[binary-encounter-Bethe (BEB) theory on G0W0 levels//ωB97X-D3(BJ)] gaseous In(acac), name: (acetylacetonato)indium (remark: not checked against measurements): electron energy at the peak of the ionization cross section = 78 eV
[DFT-HSE06] Ga vacancy near the interface between Al2O3 and As-terminated In0.5Ga0.5As(001), at 2.4 Å into In0.5Ga0.5As off interface 1, the As-terminated In0.5Ga0.5As (001) upper face bordering Al2O3, with bonds to 4 As (remark: one site in one model; one charge is only metastable; the defect moves or rebonds away from this site; includes a wider rearrangement of the stack; not converged with the cell's size; a lower state of another sort isn't counted; this method missed its lab check): transition level above valence band of In0.5Ga0.5As (+1/0) = 0.74 eV, transition level below conduction band of In0.5Ga0.5As (+1/0) = -0.22 eV, transition level above valence band of amorphous Al2O3 (+1/0) = 4.81 eV, transition level below conduction band of amorphous Al2O3 (+1/0) = 0.63 eV
[TASK] C_Si defect near the polar-face SiO2/4H-SiC interface, 4H-SiC(000-1)/a-SiO2, C face, interface 2, 5.2 Å into a-SiO2, site coordinated by 4 O (remark: one site in one model; one charge is only metastable; not converged with the cell's size; the same calculation in HSE06 missed its lab check): transition level above valence band of 4H-SiC (0/-2) = 3.36 eV
[DFT-r2SCAN] hafnium silicate (No. 141), defect pair of the H interstitial and a missing O atom (H_i–v_O), in the q = -1 charge state (remark: such values missed their lab check): initial-state O 1s binding-energy shift from the perfect crystal (one atom 4.1 Å from the defect's centre) = -0.68 eV
[PBEsol on HSE06 geometries] monoclinic HfO2 (P21/c), Tc on Hf's site, charge +2, spin 1/2, about C1 symmetry, nucleus: Tc with 7 O at 1.82 to 2.27 Å, part of the defect and with the most spin (remark: transition-metal guests' couplings missed their lab check; the orbital term is left out, and may be large): isotropic ⁹⁹Tc hyperfine coupling a = -201 MHz, axial ⁹⁹Tc hyperfine coupling b (A∥ = a + 2b) = 126 MHz
[transition-state theory on rev-vdW-DF2//r2SCAN+rVV10] α-quartz SiO2 (0001), 9.7 F/nm², etch step (*O)2SiF2 + CF3(g) → (*O)SiF2(CF3) + *O• (CF3• breaking the Si-O back bond, from the Si side), 1.44 nm² supercell (remark: r2SCAN+rVV10 missed its lab check on barriers; semilocal DFT tends to lower or remove radicals' barriers): log10 of the rate of crossing the barrier in s⁻¹ (from the gas at 1 Torr, per free site, 25 °C) = -40.5, log10 of the rate of crossing the barrier in s⁻¹ (from the gas at 1 Torr, per free site, 250 °C) = -22.5, log10 of the rate of crossing the barrier in s⁻¹ (from the gas at 1 Torr, per free site, 600 °C) = -12.7, log10 of the rate constant of crossing the barrier in s⁻¹ (from the adsorbed state, 25 °C) = -31.6
[DFT-PBEsol] copper (No. 225), random distribution of Pt on the Cu sublattice, defect-to-lattice-site ratio 2.9:100: shortest distance from Pt to the nearest Pt = 2.66 Å, shortest distance from Pt to the nearest Cu = 2.52 Å, shortest distance from Cu to the nearest Cu = 2.45 Å
[r2SCAN ΔSCF] wurtzite beryllium oxide, oxygen–beryllium divacancy (v_O–v_Be), charge -2, atom: Be with 3 O at 1.69 to 1.71 Å, 1.5 Å from the defect (remark: such values missed their lab check, which had only other elements; functionals differ on Be's initial-state shifts): initial-state part of the Be 1s shift (relative to the perfect crystal) = -1.16 eV, final-state (screening) part of the Be 1s shift (relative to the perfect crystal) = -0.89 eV
[B2GP-PLYP-D3(BJ)//ωB97X-D3(BJ)] gaseous Cr(C6H6)(CO)2, name: (benzene)dicarbonylchromium (remark: a ground state's spin is unsure; spin-contaminated): electronic energy of the singlet relative to the triplet = -1.10 eV
[DFT-r2SCAN] amorphous In-Ga-Zn oxide (In:Ga:Zn = 1:1:4), O atom (bonded to 1 In and 3 Zn; 3.54 Å from the defect) at an O vacancy (charge +2; the missing O was bonded to 1 Ga and 3 Zn; nearest metals Ga at 1.8 Å, Zn at 2.0 Å, Zn at 2.3 Å, Zn at 2.5 Å and Ga at 2.9 Å) (remark: such values missed their lab check; a learned potential made the glass): quadrupole coupling C_Q of ¹⁷O = -1.42 MHz, field-gradient asymmetry η = 0.53
[rev-vdW-DF2] amorphous InGaZnO4 with 6.9 OH per nm², band of the Si-H stretch of SiH3 bonded to O (the 2nd highest in wavenumber of 3 such; one mode per cell) at the reacting site before the step O-SiH3* + H2O → O-SiH2(OH)* + H2 (earlier: SiH3(NiPr2) binds at O-H and loses NiPr2 as HNiPr2), 1.2 nm² cell (remark: one small patch, and a learned potential made the glass): mean length of the stretching bonds = 1.502 Å
[ωB97X-D3(BJ)] gaseous In(CH3)2(NH2): dipole moment = 0.37 D
[optB88-vdW//rev-vdW-DF2] cyclo[CH(CH3)CH2N(CH3)2SiHO]* ring-opening to SiHOCH(CH2N(CH3)2)(CH3)* over Ni(111) (remark: not checked against measurements): reaction energy (each species adsorbed separately) = 0.22 eV
[DFT-r2SCAN] 1L MoS2 + 1.4 F nm⁻², recoil ejection of SF2 from the surface, COM kick to SF2 along the outward normal, 3 S-Mo bonds to slab, group's S at depth 1.35 Å from topmost atom, A_cell = 1.40 nm², T = 0 K (remark: not checked against measurements): frozen-atom removal energy (to take neutral SF2 far away with every atom frozen) = 2.83 eV
[r2SCAN with semicore states] amorphous indium-gallium oxide (2:1 In:Ga), In atom (bonded to 5 O at 2.09 to 2.17 Å), quenched, defect-free, sample ID 5 (remark: such values missed their lab check, which had only other elements; a learned potential made the glass): quadrupole coupling C_Q of ¹¹⁵In = -171 MHz
[r2SCAN+rVV10] polar orthorhombic (Pca21) ZrO2 with Gd on 12.5% of the cation sites and F on 6.25% of the anion sites, stress-free, one quasi-random Zr28Gd4O60F4 cell, uniform polarization reversal with oxygen crossing the cation planes, through Pbcm (remark: not checked against measurements): switching barrier = 122.9 meV per formula unit, energy of the reversed state relative to the start, with the dopants left in place = 4.4 meV per formula unit, spontaneous polarization (half the charge switched along c) = 63.1 μC/cm²
[LAK on r2SCAN geometries] amorphous gallium-zinc oxide (1:5 Ga:Zn), Zn atom (bonded to 3 O; 3.62 Å from the defect) at an O vacancy (charge +2; the missing O was bonded to 4 Zn; nearest metals Zn at 1.6 Å, Zn at 1.9 Å, Zn at 2.2 Å, Zn at 2.5 Å and Zn at 3.1 Å) (remark: such values missed their lab check; a learned potential made the glass; includes a lasting rearrangement of the glass): quadrupole coupling C_Q of ⁶⁷Zn = 55.2 MHz
[optB86b-vdW] bilayer of α-In2Se3-type Ga2Te3 (fourfold side up) on α-In2Se3-type Ga2Te3 (fourfold side down) in AbBcA BcAaB stacking, anion positions in capital letters, lowest atomic plane first (remark: not checked against measurements; rough, as the gap is nearly or fully closed; a layer's own planes slip at some shifts, so it may keep its form only by symmetry): interlayer shear mode of rigid layers = 14.4 cm-1, interlayer breathing mode of rigid layers = 19.3 cm-1
[ωB97M-V//ωB97X-D3(BJ)] the gas-phase dissociation SbCl3(OMe2) → SbCl2(OMe2) + Cl (remark: not checked against measurements): bond dissociation energy at 0 K = 3.41 eV
[transition-state theory on rev-vdW-DF2 with r2SCAN+rVV10's prefactor] single W adatom on bare CoSi2(111), ending in a Si-Co-Si trilayer (remark: the same calculation in r2SCAN+rVV10 missed its lab check on barriers): rate per path of hopping in the easiest direction (25 °C) = 4.1e-34 s⁻¹, rate per path of hopping in the easiest direction (100 °C) = 7.7e-25 s⁻¹, rate per path of hopping in the easiest direction (250 °C) = 2.9e-14 s⁻¹, rate per path of hopping in the easiest direction (400 °C) = 2.1e-08 s⁻¹
[HSE06-D3(BJ)//r2SCAN+rVV10] hydroxylated wurtzite ZnO(0001) with 5.6 bridging OH/nm², reaction O-ZnEt* + O → O-ZnO* + Et (ligand's substitution by a radical; following O-H* + ZnEt2 → O-ZnEt* + C2H6; the grafted Zn is bonded to one O and one OH of the surface), 1.08 nm² supercell (remark: not checked against measurements; charge probably enters the slab's conduction band, so it's sensitive to the k-mesh and method; its electronic state is in doubt; no saddle was found; other bonds change too; the polar slab has an unscreened field; the surface has already gained unpaired spins): activation barrier (from the adsorbed state) = -0.03 eV, overall barrier (largest rise from any state to a later one, desorption included) = 0.00 eV
[ωB97M-V//r2SCAN+rVV10] hydroxylated rutile SnO2(110), with 4.7 terminal OH and 4.7 bridging OH per nm², reaction O-H* + O-SnBr3* → (O)2SnBr2* + HBr (later ligand exchange; following O-H* + SnBr4 → O-SnBr3* + HBr; the grafted Sn is bonded to one O and one OH of the surface), 1.29 nm² cell (remark: r2SCAN+rVV10 missed its lab check on barriers; sensitive to the slab's thickness): activation barrier = 1.14 eV, reverse barrier (from the adsorbed products) = 0.02 eV, overall barrier (largest rise from any state to a later one, desorption included) = 1.41 eV
[LDA on r2SCAN+rVV10 geometries] ferroelectric o-phase (Pca21) Hf0.5Zr0.5O2 (001) layer between two grounded W (110) contacts, N = 8 cation planes, ordered solid solution, bcc W coherently strained to the film, abrupt single-domain slab, P measured from cubic Fm-3m fluorite, one monolayer of Ti in place of the top electrode's first plane (remark: not checked against measurements; a band edge is near the Fermi level in r2SCAN+rVV10, so carriers may spill into the film; electrons in the film probably pin an interface's barrier; such voltages were far off in lab checks, mostly with the wrong sign): built-in voltage (top electron barrier minus bottom, at zero displacement field) = -0.83 V
[PBE0-D3(BJ)//ωB97X-D3(BJ)] prereaction complex for gas-phase formation of WO(NH2)4 and HF from WO(NH2)3F and NH3 by protonolysis, singlet spin state (remark: not checked against measurements): enthalpy at 298 K relative to the separated reactants = -24.4 kJ/mol
[HSE06 ΔSCF] commensurately strained Al0.25Ga0.75N on (0001) GaN, Ga atom (bonded to 3 N at 1.87 Å; 2.4 Å from the defect's centre; 6.0 Å into the Al0.25Ga0.75N from the interface at the N face (000-1) of GaN) at an N vacancy (charge +3; 6.1 Å into the Al0.25Ga0.75N from the interface at the Ga face (0001) of GaN) in a stack (remark: atoms' shifts narrowly missed their lab check; one small model of the interface; the alloy is an ordered stand-in; includes this model's interface dipole): core-level Ga 2p binding-energy shift (relative to the mean line inside the GaN without the defect) = 2.02 eV
[TASK on r2SCAN geometries] 4H-SiC (P63mc) with Tl on 1.56% of the C sites (7.6×10²⁰ cm⁻³), periodic array of neutral dopants, site beside 4 Si (hexagonal), at the undoped r2SCAN lattice, site symmetry 3m, no spin-orbit coupling (remark: not checked against measurements; another form is close in energy, and other methods may prefer it): band velocity relative to the undoped band's (corrected for the array's band folding, valence band, at the level that one hole per dopant would reach) = 0.93, spectral weight kept by the unfolded band (valence band, at the level that one hole per dopant would reach) = 83 %, share of the band on Tl (valence band, at the level that one hole per dopant would reach) = 0.4 %, share of the band on the replaced atom before doping (valence band, at the level that one hole per dopant would reach) = 1.2 %
[r2SCAN+rVV10 on rescaled rev-vdW-DF2 geometries] inward diffusion of B at the Si/Ti-terminated C54-TiSi2(131) surface, lattice constants a < b < c, 1.4 B per nm², inward diffusion, most stable site on the surface to most stable site up to 2.15 Å deep (remark: not checked against measurements; a lower minimum on the outer side makes the barrier from there higher; the saddle leads to a state with a displaced host atom): overall barrier (without zero-point energy) = 0.49 eV
[DFT-r2SCAN] cubic yttrium oxide (No. 206), defect pair of Hf at the Y position and Hf at the Y position (Hf_Y–Hf_Y), q = 0, 6-fold coordinated Y site, host Y–O bond lengths 2.25–2.33 Å (remark: such values missed their lab check): initial-state O 1s binding-energy shift from the perfect crystal (one atom 3.9 Å from the defect's centre) = 0.36 eV, initial-state O 1s binding-energy shift from the perfect crystal (one atom 4.2 Å from the defect's centre) = 0.14 eV, initial-state O 1s binding-energy shift from the perfect crystal (one atom 4.3 Å from the defect's centre) = 0.25 eV
[LDA on PBEsol geometries] Ru (P63/mmc), randomly placed W atoms on Ru sites, 12.0 per 100 lattice sites: density of states at the Fermi level = 0.77 states/(eV atom)
[DD-r2SCAN] 4H-silicon carbide, defect pair of a missing Si atom and Mg at the Si position (v_Si–Mg_Si), Si_k–Si_k site pair, M(q = +1) = 1 μ_B, M(q = 0) = 0 μ_B (remark: the spin is unsure; may be a broken-symmetry spin state; the same atoms are lower as another defect; such barriers missed their lab check, and real ones can be far lower): classical capture barrier from the configuration-coordinate curves (hole capture at charge 0) = 0.03 eV, Marcus capture barrier (hole capture at charge 0) = 0.01 eV
[DFT-r2SCAN] beta-gallium oxide (No. 12), defect pair of a missing O atom and Be at the Ga position (v_O–Be_Ga), Ga site: 4-fold O coordination, mean distance 1.84 Å, O site: 3-fold Ga coordination, mean distance 1.91 Å, net moment 1 μB (q = 0) and 0 μB (q = -1), metastable geometry for q = -1 (remark: one charge is never the lowest (negative U); from an extrapolated curve; such values missed their lab check): relaxation energy (charge -1, from the geometry of charge 0) = 1.34 eV, Huang Rhys factor (charge -1, from the geometry of charge 0) = 51
[DFT-PBEsol] surface-hydroxylated α-Al2O3(0001) with bridge-bonded OH at an areal density of 15.3 nm⁻², band of the antisymmetric Mo-O stretch of O bonded to two Al and Mo (mixed with the skeletal bend at Al bonded to six O; 2 modes per cell) at the reacting site after the step O-H* + (O)2MoF4* → (O)3MoF3* + HF (earlier: MoF6 binds at O-H and loses F as HF, then the grafted group loses F as HF to another O-H), 1.4 nm² surface cell (remark: not checked against measurements; the product may have lower forms; less sure, as it couples to atoms that were held; rough, from few k-points): infrared intensity (per cell, summed over both in-plane directions) = 2300 km/mol